Computed values

formula; system; theory; remark; result
Si0.5Ge0.5(100)-2×1 with 1 ML of H (one on every dimer atom); B atom (bonded to 4 H, and to Si of the surface) of intact adsorbed BH3, θ = 0.82 nm⁻²; r2SCAN ΔSCF on r2SCAN+rVV10 geometries; "not checked against measurements; one random arrangement of the alloy"; "ΔEB(B 1s) relative to B bound to 3 H in BH3(g) -4.86 eV; initial-state term of ΔEB(B 1s) relative to B attached to 3 H in BH3 gas -1.20 eV; B 1s core-level shift minus its initial-state part, relative to B bonded to 3 H in gas-phase BH3 -3.66 eV"
B1 magnesia; B on the Mg site next to B on the Mg site, charge 0, atom: B with 3 O at 1.49 to 1.62 Å, 1 B at 1.61 Å and 3 Mg at 2.47 to 2.51 Å, part of the defect; r2SCAN ΔSCF; such values missed their lab check, which had only other elements; "ΔEB(B 1s) relative to B_Mg (q = +1) -3.33 eV; B 1s initial-state CLS vs. B_Mg (q = +1) -2.91 eV; final-state contribution to the B 1s core-level shift relative to B on the Mg site in charge state +1 -0.42 eV"
bare Mo(110) surface; B atom (bonded to 3 H, and to 3 Mo of the surface) of intact adsorbed BH3, θ = 0.89 nm⁻²; PBEsol ΔSCF on r2SCAN+rVV10 geometries; not checked against measurements; XPS chemical shift of B 1s vs. B bonded to 3 H in BH3(g) (adsorbate-free surface work function added) -4.82 eV
bare Al(111); "B atom (in BCl2; bonded to 2 Cl, and to 2 Al of the surface) of the adsorbed product of the step BCl3 → BCl2* + Cl*, coverage 0.91 per nm²"; PBEsol ΔSCF on r2SCAN+rVV10 geometries; "not checked against measurements; the product may have lower forms"; XPS chemical shift of B 1s vs. B bonded to 3 Cl in BCl3(g) (adsorbate-free surface work function added) -5.94 eV
h-boron nitride; Si on the B site next to a B vacancy, at the measured lattice, charge 0, atom: B with 2 N at 1.41 to 1.44 Å and 1 Si at 2.00 Å, 2.0 Å from the defect; HSE06 ΔSCF on r2SCAN geometries; such values missed their lab check, which had only other elements; ΔBE(B 1s) vs. defect-free bulk -1.26 eV
c-boron arsenide; Be on the B site, charge -1, atom: B with 4 As at 2.06 to 2.08 Å, 3.4 Å from the defect; PBEsol ΔSCF on r2SCAN geometries; "such values missed their lab check, which had only other elements; one k-point can split like atoms by about 0.3 eV"; ΔBE(B 1s) vs. defect-free bulk -0.43 eV